Computed values

tetragonal NbBaNO2 [P4mm] | DFT-HSE06 | formation energy from the elements: -2.4 eV per atom
trigonal Al2TiNi [P3m1] | optB88-vdW | formation energy from the elements: -0.2 eV per atom
TiCu2Zn [Fm-3m] | r2SCAN-L | formation energy from the elements: -0.2 eV per atom
orthorhombic AgLi5H4At2 [C222] | optB86b-vdW | formation energy from the elements: -0.5 eV per atom
monoclinic Rb2HSeI [P21/m] | r2SCAN+D3(BJ) (remark: doubtful: it includes the strain energy of another functional's geometry) | formation energy from the elements: -1.3 eV per atom
tetragonal Bi2LaO4I [P4/mmm] | DFT (LDA) | formation energy from the elements: -2.3 eV per atom
cubic VLiF6 [Fm-3m] | DFT-r2SCAN | formation energy from the elements: -3.0 eV per atom
KAuGe2 [P4/mmm] | SevenNet-0 (machine-learned potential) | formation energy from the elements: 0.4 eV per atom
Cs2KMoBr6 [Fm-3m] | BEEF-vdW | formation energy from the elements: -1.5 eV per atom
orthorhombic PdFrSe2 [Cmcm] | DFT-r2SCAN | formation energy from the elements: -0.6 eV per atom
Hf3Rh2Pt [P4/mmm] | PET-MAD-S 1.6 (machine-learned potential) | formation energy from the elements: -0.9 eV per atom
tetragonal Ca2LiPO [P4/mmm] | MACE-MPA-0 (machine-learned potential) | formation energy from the elements: -1.8 eV per atom
Ti2MoZn3 [P4/mmm] | DFT-HSE06 (remark: doubtful: it includes the strain energy of another functional's geometry) | formation energy from the elements: 0.0 eV per atom
tetragonal CuY2La [P4/mmm] | vdW-DF2 | formation energy from the elements: -0.1 eV per atom
trigonal Al2CaC2 [P-3m1] | PET-OMAD-S (machine-learned potential) | formation energy from the elements: -0.2 eV per atom
MgHf2C [P63/mmc] | optB88-vdW | formation energy from the elements: -0.5 eV per atom
triclinic SnAg2BaS3Se [P1] | DFT-HSE06 | formation energy from the elements: -0.9 eV per atom
rhombohedral ScBiO3 [R3c] | DFT (LDA) | formation energy from the elements: -2.6 eV per atom
tetragonal SnPd5Si [P4/mmm] | DFT (LDA) | formation energy from the elements: -0.6 eV per atom
orthorhombic In5As3O3 [Pmm2] | SevenNet-l3i5 (machine-learned potential) | formation energy from the elements: -0.6 eV per atom
In5P2Sb3 [I-4m2] | DFT-PBEsol | formation energy from the elements: -0.1 eV per atom
Hf2TiTe6 [P-3m1] | rVV10 | formation energy from the elements: -0.7 eV per atom
monoclinic ZnAg2GeSe2S2 [C2] | PET-OMAD-S (machine-learned potential) | formation energy from the elements: -0.3 eV per atom
monoclinic LuAcNa2Se4 [P2/m] | optB86b-vdW | formation energy from the elements: -1.7 eV per atom
hexagonal GaNaGe [P63/mmc] | SevenNet-0+D3(BJ) (machine-learned potential) (remark: doubtful: it relaxed to a cell whose proportions differ from the given one's by over 8%) | formation energy from the elements: -0.2 eV per atom
VCuNi [P-6m2] | DFT-PBEsol | formation energy from the elements: 0.0 eV per atom
monoclinic Ge3Sn3Se2Te4 [C2/m] | PET-MAD-S 1.6 (machine-learned potential) | formation energy from the elements: -0.2 eV per atom
tetragonal WHgO4 [I41/a] | DFT (LDA) (remark: doubtful: it includes the strain energy of another functional's geometry) | formation energy from the elements: -1.8 eV per atom; vs experiment: WHgO4 (C2/c): formation enthalpy -937 kJ/mol (298 K)
tetragonal GaZn2Eu2Ca [I4mm] | PET-OMat-S (machine-learned potential) | formation energy from the elements: -0.4 eV per atom
cubic LiBC4P4 [P-43m] | DFT-r2SCAN | formation energy from the elements: 0.8 eV per atom
tetragonal Cu4Si [I-42m] | DFT-r2SCAN | formation energy from the elements: 0.1 eV per atom
tetragonal Au2TiSc [P4/mmm] | r2SCAN+rVV10 | formation energy from the elements: -0.6 eV per atom